First-principles data

C₂HfNb₂ in R3̄m
functional: r2SCAN
bulk modulus B0: 236 GPa

Mg₂O₃V in I4/mmm
functional: r2SCAN+U
bulk modulus B0: 174 GPa

AgBS₂ in I4̄2d
functional: r2SCAN
bulk modulus B0: 99 GPa

BaAg3Al2 in P6/mmm
functional: r2SCAN+rVV10
bulk modulus B0: 69 GPa